Calculated properties

PBEsol gives an ordered alloy formed by replacing 1 out of every 8 P atoms with N in indium monophosphide (InP) (space group F4̄3m, #216) (neutral In8P7N cell of symmetry F-43m, in shear on (111) along [11-2], other stresses relaxed) a true shear stress τ at γ = 1.4% of 0.34 GPa, a true shear stress τ at γ = 3.5% of 0.80 GPa, a true shear stress τ at γ = 7% of 1.51 GPa, a true shear stress τ at γ = 10.5% of 2.10 GPa, a true shear stress τ at γ = 14% of 2.59 GPa and a true shear stress τ at γ = 17.5% of 2.96 GPa.
a mean-field microkinetic model on r2SCAN+rVV10//rev-vdW-DF2 (worse than guessing on published processes) gives thermal ALD of NiAl on Al-terminated NiAl(100) from Ni(iPr-dad)2, then Al(CH3)2Cl, then H2 (doses: 10 Pa for 2 s then 100 Pa for 10 s then 100 Pa for 10 s, with 5 s purges, iPr-dad: 1,4-diisopropyl-1,4-diazabutadiene) (remark: this model missed its lab check; the model has no sink for the precursor's carbon, so any that stays limits growth; some by-products' volatility is assumed; saturation is unsure, as dense layers rebuild the surface; no growth of NiAl, with solid C favoured; that may be false, as this functional puts deposition too far uphill) a net growth per cycle (GPC) of Al at 100 °C of 0.00 atoms/nm² and a net growth per cycle (GPC) of Ni at 100 °C of 0.00 atoms/nm².
transition-state theory with Eckart tunneling on ωB97M-V//ωB97X-D3(BJ) gives the gas-phase conversion of Si(OCH₃)₄ to SiBr(OCH₃)₃ via protonolysis by HBr with release of CH₃OH (remark: this method missed its lab check on rates) a high-pressure-limit log₁₀(reaction efficiency per collision) at 100 °C of -14.7, a high-pressure-limit log₁₀(reaction efficiency per collision) at 200 °C of -12.5, a high-pressure-limit log₁₀(reaction efficiency per collision) at 300 °C of -11.0 and a high-pressure-limit log₁₀(reaction efficiency per collision) at 400 °C of -10.0.
transition-state theory with Eckart tunneling on r2SCAN-D4//ωB97X-D3(BJ) predicts that the gas-phase ligand exchange Rh(EtCp)(CO)2 + AlH3 → RhH(CO)2 + AlH2(EtCp) (remark: not checked against measurements) has a decadic logarithm of the reaction rate constant in cm³ per molecule per second at 100 °C in the high-pressure limit of -20.4, a decadic logarithm of the reaction rate constant in cm³ per molecule per second at 200 °C in the high-pressure limit of -17.5, a decadic logarithm of the reaction rate constant in cm³ per molecule per second at 300 °C in the high-pressure limit of -15.7 and a decadic logarithm of the reaction rate constant in cm³ per molecule per second at 400 °C in the high-pressure limit of -15.0.
HISS predicts that the vacancy-Ga pair (V_{Al}–Ga_{Al}) in aluminium nitride (AlN) (net spin 2 μB at charge +1 and 3 μB at charge 0) (remark: may be a broken-symmetry spin state) has a configuration-coordinate difference ΔQ between the q = +1 and q = 0 equilibrium geometries of 1.07 amu^½ Å and a largest atomic displacement between the +1 and 0 charge states of 0.10 Å.
HSE06 gives a vacancy of Ge next to interstitial H in diamond-cubic Ge (space group Fd-3m) (at the measured lattice, charge 0, spin 1/2, about Cs symmetry, nucleus: Ge with 4 Ge at 2.45 Å, 4.14 Å from the atom with the most spin) (remark: probably depends on the cell's size; sensitive to the k-mesh; rough, as it's sensitive to the k-mesh; the isotropic part lacks core polarization) an a_iso(⁷³Ge) of -6.49 MHz and an anisotropic ⁷³Ge hyperfine coupling constant b (A∥ = a + 2b) of -2.08 MHz.
rev-vdW-DF2 gives Hf(HF)(NH)F₃ on the Hf/N-terminated (100) surface of HfN a d_min(Hf–N), adsorbate Hf to surface N of 2.08 Å, a minimum Hf(ads)-Hf(surf) bond distance of 3.07 Å, a d_min(F–Hf), adsorbate F to surface Hf of 2.21 Å, a d_min(N–Hf), adsorbate N to surface Hf of 2.20 Å, a maximum Hf-F bond length within the adsorbate of 2.37 Å and a r(F–H) within the adsorbate of 1.00 Å.
r2SCAN+rVV10 predicts that hydroxylated α-Al2O3(1-102), with 4.1 terminal OH and 4.1 bridging OH per nm², after replacing 5.8 OH per nm² by Cl (1.22 nm² cell) (remark: a rebuilt layer, which a real surface needn't reach; the starting surface has a lower form) has a Bader charge state (average net charge) of newly added Cl attached to 2 Al of -0.83 e and a mean Cl-Al bond distance for added Cl coordinated to 2 Al of 2.364 Å.
PBE0-D3(BJ)/SMD//B3LYP-D4 gives the aqueous cleavage of the Si-O bond of Si(OSi(OH)3)F2-OSi(OH)3 (a cluster model of SiO2) by water (helped by H3PO4) (3 further explicit waters, etchant at 1 mol/L, associative path) (remark: this method missed its lab check; in ωB97M-V/SMD it lies below a neighboring minimum, so is no barrier from that side) a relative Gibbs energy of the third transition state (hydrogen transfer, 25 °C, separated reactants = 0) of 29.0 kJ/mol.
PBEsol on HSE06 geometries predicts that the Fe-F pair (Fe_{Ga}–F_{O}) in monoclinic gallium sesquioxide (charge 0, spin 2, on the O site with 3 Ga at a mean 1.91 Å and the Ga site with 6 O at a mean 2.00 Å, about C1 symmetry, nucleus: O with 2 Ga at 1.80 to 1.90 Å and 1 Fe at 2.06 Å, 2.06 Å from the atom with the most spin) has a ¹⁷O hyperfine coupling (A_xx + A_yy + A_zz)/3 of -12.0 MHz, an A_dip(¹⁷O) (A∥ = A_iso + 2A_dip) of -2.04 MHz, a ¹⁷O quadrupole coupling constant of -4.10 MHz and a Voronoi spin population of the atom of 0.075 electrons.
r2SCAN+rVV10 gives the band of the O-H stretch of hydrogen-bonded OH bonded to Si (one mode per cell) at the reacting site before the step O-H* + O-Ru(C5H5)* → (O)2Ru* + CpH (earlier: RuCp2 binds at O-H and loses Cp as CpH) on amorphous SiO2 with 4.1 OH per nm² (1.5 nm² cell) (remark: such values missed their lab check in r2SCAN+rVV10; one small patch, and a learned potential made the glass; rough for a hydrogen-bonded group) a band position with Morse anharmonic correction of 3266 cm-1.
HSE06 on r2SCAN geometries gives a Ga atom (bonded to 4 O; 3.42 Å from the defect) at an O vacancy (charge 0; the missing O was bonded to 2 Ga and 1 Zn; nearest metals Ga at 1.6 Å, Ga at 1.7 Å, Zn at 2.7 Å, Ga at 3.4 Å and Zn at 3.5 Å) in a-In–Ga–Zn–O with cation ratio In:Ga:Zn = 2:3:1 (remark: such values missed their lab check; a learned potential made the glass) a ⁷¹Ga quadrupolar coupling constant C_Q of 10.3 MHz.
r2SCAN+rVV10 gives a bilayer of H-WSTe (S-W-Te from the bottom) on H-WSTe (Te-W-S from the bottom) in AbA BcB stacking (sites lettered from the bottom, anions in capitals) (remark: not checked against measurements) a valence band edge E_v at the zone centre relative to the vacuum above the top surface of -3.787 eV, a proportion of the valence-band-edge state localised in layer 1 from the bottom of 47 %, a proportion of the valence-band-edge state localised in layer 2 from the bottom of 53 %, a vacuum-aligned CBM at K (top-side vacuum reference) of -3.190 eV, a layer 1 contribution to the CBM (layers counted from the bottom) of 100 % and a layer 2 contribution to the CBM (layers counted from the bottom) of 0.00 %.
optB86b-vdW on r2SCAN geometries gives an Ir interstitial in zirconium disilicide (ZrSi₂) (space group Cmcm, #63) (remark: not checked against measurements) a heat of solution of Ir from bulk iridium of -0.82 eV.
r2SCAN+rVV10 gives a free-standing (111) film of 6 cation layers cut from monoclinic (P21/c) ZrO2 (bare, doped with 1 Ge for Zr per 49 Å² cell, dopants in the second cation layer) (remark: not checked against measurements; the k-mesh can miss a band edge) an IP (surface near the dopants) of 7.10 eV, an ionization energy at the surface far from the dopants of 6.97 eV, a χ (dopant-side surface) of 3.04 eV, an electron affinity of the far surface of 2.91 eV and a computed band gap (counting any surface states) of 4.05 eV.
PBEsol predicts that the band of the rock of CH3 bonded to N (the 2nd highest in wavenumber of 4 such; one mode per cell) at the reacting site after the step SiMe3(NMe2) → SiMe3* + NMe2* on bare Mo(110) (1.1 nm² cell) (remark: not checked against measurements; the product may have lower forms) has an infrared band strength per cell for out-of-plane polarisation of 0.0 km/mol.
LAK on r2SCAN geometries gives an In atom (bonded to 6 O; 3.90 Å from the defect) at an O vacancy holding one H (charge -1; as H on metal; the missing O was bonded to 1 In, 1 Ga and 2 Zn; nearest metals Ga at 1.7 Å, Zn at 1.9 Å, In at 2.1 Å, Zn at 2.2 Å and Zn at 3.4 Å) in amorphous InGaZnO₄ quenched at 270 K/ps (remark: such values missed their lab check, which had only other elements; a learned potential made the glass; metals trap two of the electrons, and in HSE06 such forms are almost never as stable as charge +1) a C_Q(¹¹⁵In) of -148 MHz.
HSE06 on r2SCAN geometries predicts that an O atom (bonded to 1 Ga and 2 Zn; 3.44 Å from the defect) at an O vacancy holding two H (charge +2; as one H on metal and a hydroxyl; the missing O was bonded to 2 Ga and 1 Zn; nearest metals Zn at 1.7 Å, Ga at 1.8 Å, Ga at 3.0 Å, Ga at 3.1 Å and Ga at 3.6 Å) in amorphous gallium-zinc oxide (1:1 Ga:Zn) (remark: such values missed their lab check; a learned potential made the glass; includes a lasting rearrangement of the glass) has a ¹⁷O QCC (C_Q) of 4.29 MHz.
G0W0@ωB97X-D3(BJ)//ωB97X-D3(BJ) gives gaseous H2O (name: water) an E_B of occupied level 1 (numbered from the HOMO, degenerate levels grouped) of 12.6 eV, an E_B of occupied level 2 (numbered from the HOMO, degenerate levels grouped) of 14.8 eV and an E_B of occupied level 3 (numbered from the HOMO, degenerate levels grouped) of 19.0 eV.
PBEsol predicts that an individual Na atom on the (100) surface of Au (remark: the same calculation in r2SCAN+rVV10 missed its lab check on metal adatoms) has an energy change on adsorbing an isolated atom on the surface (negative if bound) of -2.538 eV.
r2SCAN+rVV10 gives a tetragonal PbZr₀.₅Ti₀.₅O₃(001) thin film (space group P4mm) with gold (001) top and bottom electrodes shorted together (17 cation planes thick, ending in (Zr,Ti)O2, ordered alloy, fcc Au strained to fit the film, abrupt single-domain model, at the interface that the polarization points toward) (remark: not checked against measurements) an areal density of contacts between zirconium in the film and gold in the electrode of 12.6 per nm², a shortest contact distance between film Zr and electrode Au atoms of 3.10 Å, a mean contact distance d(Zr_film–Au_electrode) of 3.10 Å, an areal density of contacts between titanium in the film and gold in the electrode of 12.6 per nm², a shortest contact distance between film Ti and electrode Au atoms of 3.12 Å and a mean contact distance d(Ti_film–Au_electrode) of 3.12 Å.
r2SCAN predicts that Zr on Ta's site in amorphous TaC (mean over sites) (remark: not checked against measurements; a learned potential made the glass; sites were chosen for an easy hop of the host's atom) has a solute–vacancy binding energy for an adjacent Ta vacancy (positive = attraction) of 0.32 eV, an activation barrier for a jump into an adjacent vacant Ta site of 0.99 eV and an excess activation energy of vacancy-mediated hopping over Ta's own (hop barrier difference less vacancy binding) of -0.75 eV.
r2SCAN predicts that an O atom (neighbours In at 2.09 Å (which has 5 O), In at 2.18 Å (5 O), In at 2.25 Å (5 O), In at 2.35 Å (5 O); 2.8 Å from the defect) at interstitial H (charge -1; as H on metal; nearest metals In at 1.9 Å, In at 2.2 Å, Ga at 2.9 Å, Zn at 2.9 Å and In at 3.1 Å) in a-In–Ga–Zn–O with cation ratio In:Ga:Zn = 10:1:1 (remark: not checked against measurements; a learned potential made the glass; usually not the lowest form at this charge; without the cell's charged background, about 0.2 eV higher per unit of positive charge; with the core hole its sign may differ) has an initial-state O 1s core-level binding energy shift relative to the O average in the defect-free film of 0.17 eV and an O 1s binding energy shift in the initial-state approximation, relative to the same atom without the defect of 0.33 eV.
r2SCAN gives an extra O atom in amorphous Ni50Zr50 (in one cell, at the highest saddle of the easiest endless path, with nearby atoms Ni 1.92, Zr 2.05, Zr 2.09, Zr 2.45 Å away) (remark: a learned potential made the glass) an imaginary frequency of O with host atoms frozen, lowest of three modes of 144 cm-1, a frequency of the second-lowest of the three oxygen vibrational modes with the host held fixed of 390 cm-1 and a highest of the three O vibrational frequencies with host atoms fixed of 544 cm-1.